1. amorphous indium-gallium oxide (1:5 In:Ga), H atom (of a hydroxyl; nearest O at 0.991 and 1.78 Å; its O has Ga at 2.00 Å (which has 5 O), In at 2.22 Å (6 O), In at 2.32 Å (5 O)) at interstitial H (charge +1; as a hydroxyl; nearest metals Ga at 2.5 Å, Ga at 2.6 Å, In at 2.8 Å, Ga at 2.8 Å and In at 2.9 Å): LAK on r²SCAN geometries (remark: such values missed their lab check, which had only other elements; a learned potential made the glass) quadrupole coupling C_Q of ²H 0.217 MHz, field-gradient asymmetry η 0.05
2. amorphous oxide with a metal composition of In:Ga:Zn = 1:4:1, H atom (of a hydroxyl; nearest O at 0.969 and 2.32 Å; its O has Ga at 2.08 Å (which has 6 O), In at 2.11 Å (5 O), In at 2.46 Å (5 O)) at interstitial H (charge -1; as a hydroxyl; nearest metals In at 2.4 Å, Ga at 2.5 Å, Ga at 2.7 Å, In at 2.8 Å and In at 2.8 Å): DFT-r2SCAN (remark: such values missed their lab check, which had only other elements; a learned potential made the glass; metals trap two of the electrons, and in HSE06 such forms are almost never as stable as charge +1; includes a lasting rearrangement of the glass) quadrupole coupling C_Q of ²H 0.287 MHz, field-gradient asymmetry η 0.05
3. amorphous indium-zinc oxide (5:1 In:Zn), H atom (neighbours Zn at 1.89 Å (which has 4 O), In at 1.94 Å (5 O), In at 2.06 Å (6 O), In at 2.26 Å (5 O); nearest O at 2.43 and 2.45 Å) at an O vacancy holding one H (charge +1; as H on metal; the missing O was bonded to 3 In and 1 Zn; nearest metals In at 1.8 Å, In at 2.0 Å, Zn at 2.2 Å, In at 2.4 Å and In at 3.4 Å): HSE06 on r²SCAN geometries (remark: such values missed their lab check, which had only other elements; a learned potential made the glass; includes a lasting rearrangement of the glass; the sign means little, as η is near 1) quadrupole coupling C_Q of ²H -0.014 MHz, field-gradient asymmetry η 0.93
4. amorphous oxide with a metal composition of In:Ga:Zn = 3:1:2, H atom (neighbours In at 1.86 Å (which has 4 O), In at 2.02 Å (5 O); nearest O at 2.75 and 2.78 Å) at an O vacancy holding two H (charge 0; as two H on metals; the missing O was bonded to 2 In, 1 Ga and 1 Zn; nearest metals In at 2.0 Å, In at 2.2 Å, Ga at 2.3 Å, Zn at 2.8 Å and Ga at 3.3 Å): LAK on r²SCAN geometries (remark: such values missed their lab check, which had only other elements; a learned potential made the glass; includes a lasting rearrangement of the glass) quadrupole coupling C_Q of ²H 0.057 MHz, field-gradient asymmetry η 0.20
5. amorphous indium-gallium oxide (1:1 In:Ga), H atom (neighbours In at 1.82 Å (which has 4 O), In at 2.10 Å (4 O); nearest O at 2.61 and 2.71 Å) at an O vacancy holding one H (charge +1; as H on metal; the missing O was bonded to 3 In and 1 Ga; nearest metals In at 2.0 Å, In at 2.1 Å, Ga at 2.4 Å, In at 2.6 Å and In at 3.8 Å): LAK on r²SCAN geometries (remark: such values missed their lab check, which had only other elements; a learned potential made the glass) quadrupole coupling C_Q of ²H 0.053 MHz, field-gradient asymmetry η 0.35
6. amorphous indium-gallium oxide (2:1 In:Ga), H atom (of a hydroxyl; nearest O at 0.975 and 1.81 Å; its O has In at 2.11 Å (which has 6 O), In at 2.14 Å (6 O), In at 2.35 Å (6 O)) at interstitial H (charge -1; as a hydroxyl; nearest metals In at 2.4 Å, In at 2.5 Å, In at 2.5 Å, In at 2.6 Å and Ga at 3.0 Å): DFT-r2SCAN (remark: such values missed their lab check, which had only other elements; a learned potential made the glass; metals trap two of the electrons, and in HSE06 such forms are almost never as stable as charge +1; includes a lasting rearrangement of the glass) quadrupole coupling C_Q of ²H 0.259 MHz, field-gradient asymmetry η 0.05
7. amorphous indium-zinc oxide (1:2 In:Zn), H atom (neighbours Zn at 1.68 Å (which has 3 O), In at 1.96 Å (4 O); nearest O at 2.87 and 2.93 Å) at an O vacancy holding one H (charge +1; as H on metal; the missing O was bonded to 2 In and 2 Zn; nearest metals Zn at 1.9 Å, In at 2.3 Å, Zn at 2.6 Å, In at 2.7 Å and Zn at 3.1 Å): HSE06 on r²SCAN geometries (remark: such values missed their lab check, which had only other elements; a learned potential made the glass) quadrupole coupling C_Q of ²H 0.041 MHz, field-gradient asymmetry η 0.80
8. amorphous In-Zn oxide (In:Zn = 1:1), H atom (of a hydroxyl; nearest O at 0.990 and 1.70 Å; its O has Zn at 2.13 Å (which has 4 O), In at 2.24 Å (6 O), In at 2.40 Å (5 O)) at interstitial H (charge +1; as a hydroxyl; nearest metals Zn at 2.2 Å, In at 2.6 Å, In at 2.7 Å, In at 2.7 Å and In at 2.9 Å): HSE06 on r²SCAN geometries (remark: such values missed their lab check, which had only other elements; a learned potential made the glass) quadrupole coupling C_Q of ²H 0.218 MHz, field-gradient asymmetry η 0.07
9. amorphous InGaZnO4 of low density (5.53 g/cm³), H atom (neighbours Zn at 1.59 Å (which has 2 O), Zn at 1.94 Å (2 O); nearest O at 2.79 and 2.85 Å) at an O vacancy holding one H (charge -1; as H on metal; the missing O was bonded to 1 Ga and 2 Zn; nearest metals Zn at 1.2 Å, Zn at 1.8 Å, Ga at 1.9 Å, Zn at 3.3 Å and Ga at 3.8 Å): HSE06 on r²SCAN geometries (remark: such values missed their lab check, which had only other elements; a learned potential made the glass; it may ionize in a larger cell; metals trap two of the electrons, and in HSE06 such forms are almost never as stable as charge +1) quadrupole coupling C_Q of ²H 0.052 MHz, field-gradient asymmetry η 0.47
10. amorphous indium-zinc oxide (1:5 In:Zn), H atom (of a hydroxyl; nearest O at 0.976 and 2.27 Å; its O has Zn at 2.01 Å (which has 4 O), Zn at 2.14 Å (4 O), In at 2.49 Å (6 O)) at interstitial H (charge +1; as a hydroxyl; nearest metals Zn at 2.4 Å, Zn at 2.4 Å, Zn at 2.6 Å, Zn at 2.6 Å and In at 2.7 Å): LAK on r²SCAN geometries (remark: such values missed their lab check, which had only other elements; a learned potential made the glass) quadrupole coupling C_Q of ²H 0.271 MHz, field-gradient asymmetry η 0.02
11. amorphous oxide with a metal composition of In:Ga:Zn = 2:1:3, H atom (neighbours In at 1.97 Å (which has 5 O), In at 1.97 Å (5 O); nearest O at 2.57 and 2.58 Å) at an O vacancy holding one H (charge -1; as H on metal; the missing O was bonded to 3 In and 1 Zn; nearest metals In at 2.0 Å, In at 2.1 Å, Zn at 2.4 Å, Zn at 3.2 Å and Zn at 3.2 Å): HSE06 on r²SCAN geometries (remark: such values missed their lab check, which had only other elements; a learned potential made the glass; it may ionize in a larger cell; metals trap two of the electrons, and in HSE06 such forms are almost never as stable as charge +1; includes a lasting rearrangement of the glass) quadrupole coupling C_Q of ²H 0.056 MHz, field-gradient asymmetry η 0.14
12. amorphous In2O3, H atom (of a hydroxyl; nearest O at 1.028 and 1.56 Å; its O has In at 2.20 Å (which has 5 O), In at 2.27 Å (4 O), In at 2.27 Å (6 O)) at interstitial H (charge -1; as a hydroxyl; nearest metals In at 2.5 Å, In at 2.6 Å, In at 2.8 Å, In at 2.9 Å and In at 3.3 Å): LAK on r²SCAN geometries (remark: such values missed their lab check, which had only other elements; a learned potential made the glass; it may ionize in a larger cell; metals trap two of the electrons, and in HSE06 such forms are almost never as stable as charge +1) quadrupole coupling C_Q of ²H 0.140 MHz, field-gradient asymmetry η 0.05
13. amorphous gallium-zinc oxide (2:1 Ga:Zn), H atom (of a hydroxyl; nearest O at 0.970 and 2.28 Å; its O has Zn at 2.03 Å (which has 4 O), Ga at 2.04 Å (5 O), Zn at 2.15 Å (4 O)) at interstitial H (charge -1; as a hydroxyl; nearest metals Ga at 2.4 Å, Zn at 2.4 Å, Zn at 2.5 Å, Ga at 3.0 Å and Ga at 3.4 Å): DFT-r2SCAN (remark: such values missed their lab check, which had only other elements; a learned potential made the glass; metals trap two of the electrons; includes a lasting rearrangement of the glass) quadrupole coupling C_Q of ²H 0.287 MHz, field-gradient asymmetry η 0.04
14. amorphous-phase Ga<sub>2</sub>O<sub>3</sub>, H atom (of a hydroxyl; nearest O at 0.978 and 1.86 Å; its O has Ga at 1.92 Å (which has 3 O), Ga at 1.96 Å (5 O)) at interstitial H (charge -1; as a hydroxyl; nearest metals Ga at 2.5 Å, Ga at 2.5 Å, Ga at 2.8 Å, Ga at 2.9 Å and Ga at 3.1 Å): HSE06 on r²SCAN geometries (remark: such values missed their lab check, which had only other elements; a learned potential made the glass; metals trap two of the electrons) quadrupole coupling C_Q of ²H 0.252 MHz, field-gradient asymmetry η 0.04
15. amorphous oxide with a metal composition of In:Ga:Zn = 1:3:6, H atom (neighbours Ga at 1.62 Å (which has 3 O), Zn at 1.77 Å (3 O); nearest O at 2.66 and 2.70 Å) at an O vacancy holding one H (charge +1; as H on metal; the missing O was bonded to 1 Ga and 3 Zn; nearest metals Ga at 1.7 Å, Zn at 2.0 Å, Zn at 2.1 Å, Zn at 2.6 Å and Zn at 3.4 Å): LAK on r²SCAN geometries (remark: such values missed their lab check, which had only other elements; a learned potential made the glass) quadrupole coupling C_Q of ²H 0.074 MHz, field-gradient asymmetry η 0.33
16. amorphous oxide with a metal composition of In:Ga:Zn = 1:3:2, H atom (of a hydroxyl; nearest O at 0.983 and 1.80 Å; its O has Zn at 1.95 Å (which has 5 O), In at 2.10 Å (6 O)) at interstitial H (charge +1; as a hydroxyl; nearest metals Zn at 2.3 Å, In at 2.6 Å, Ga at 2.8 Å, Zn at 2.9 Å and Ga at 2.9 Å): LAK on r²SCAN geometries (remark: such values missed their lab check, which had only other elements; a learned potential made the glass; includes a lasting rearrangement of the glass) quadrupole coupling C_Q of ²H 0.235 MHz, field-gradient asymmetry η 0.09
17. amorphous oxide with a metal composition of In:Ga:Zn = 4:2:3, H atom (neighbours Ga at 1.58 Å (which has 3 O); nearest O at 2.52 and 2.66 Å) at an O vacancy with one H 3.4 Å away (charge -1; as H on metal; the missing O was bonded to 1 In, 1 Ga and 2 Zn; the metals nearest to the vacant site are In at 1.4 Å, In at 2.1 Å, In at 2.1 Å, Zn at 3.0 Å and Ga at 3.4 Å): HSE06 on r²SCAN geometries (remark: such values missed their lab check, which had only other elements; a learned potential made the glass; metals trap two of the electrons, and in HSE06 such forms are almost never as stable as charge +1) quadrupole coupling C_Q of ²H 0.067 MHz, field-gradient asymmetry η 0.07
18. amorphous Ga-Zn oxide (Ga:Zn = 1:5), H atom (neighbours Zn at 1.68 Å (which has 3 O), Zn at 1.71 Å (3 O), Zn at 2.19 Å (3 O); nearest O at 2.58 and 2.68 Å) at an O vacancy holding two H (charge 0; as two H on metals; the missing O was bonded to 4 Zn; nearest metals Zn at 2.0 Å, Zn at 2.1 Å, Zn at 2.4 Å, Zn at 2.8 Å and Zn at 2.9 Å): HSE06 on r²SCAN geometries (remark: such values missed their lab check, which had only other elements; a learned potential made the glass; includes a lasting rearrangement of the glass) quadrupole coupling C_Q of ²H 0.051 MHz, field-gradient asymmetry η 0.81